| compound | symmetry | case | theory | maximum dynamically screened moment of a d shell in the paramagnetic state [μB] | largest instantaneous d-shell magnetic moment [μB] |
|---|---|---|---|---|---|
| TiCo4Au | F-43m | Nb substituting for Ti, 1 in 4 | PBEsol+DMFT | 0.659 | 1.765 |